M06-SX predicts that trigonal PtIrBaO$_{6}$ (P312, #149) (+1% (0001) biaxial strain) has a largest local magnetic moment (spin contribution) of 1.606 μB.
BLYP gives tetragonal SnMnTl$_{2}$Te$_{4}$ (I$\bar{4}$2m, #121) (+2% (001) biaxial strain) a largest local magnetic moment (spin contribution) of 4.495 μB.
r2SCAN gives trigonal MoV$_{2}$Se$_{4}$Te$_{2}$ (P3m1, #156) a largest local magnetic moment (spin contribution) of 1.184 μB.
MS0 gives cubic NbTiF$_{6}$ (Fm$\bar{3}$m, #225) (remark: doubtful) a largest local magnetic moment (spin contribution) of 1.513 μB.